Simulation summary

formula; case; method; remark; result
a free-standing (011) film of 5 cation layers cut from polar orthorhombic (Pmn21) HfO2; indexed on a 3.4 × 5.1 × 3.8 Å cell, with 1 HF taken up on each face per 43 Å² cell, faces named by its polarization as cut; PBEsol on r2SCAN+rVV10 geometries; "not checked against measurements; the film left that phase as it relaxed, and what it became depends on the search; rough, as the bare film leaves this phase"; energy change from the bare film (per HF taken up, negative if favorable) -2.041 eV
slab model of the orthorhombic Pca21 ZrO2 (011) surface (free-standing, 8 cation layers); polar axis along c, 3 O per surface replaced by 2 F each, per 38 Å² cell; PBEsol on r2SCAN+rVV10 geometries; "not checked against measurements; includes the effect of the field from its faces' net charge; the bare film is only metastable"; energy change from the bare film (per O replaced by 2 F, taking up HF and giving off H2O, negative if favorable) -1.843 eV
a free-standing (010) film of 6 cation layers cut from antipolar orthorhombic (Pbca) Hf0.5Zr0.5O2; indexed on a 10.0 × 5.2 × 5.1 Å cell, Hf and Zr in alternate planes, with 2 H2O taken up on each face per 51 Å² cell; r2SCAN+rVV10; "this method missed its lab check; the bare film is only metastable"; energy change from the bare film (per H2O taken up, negative if favorable) -2.408 eV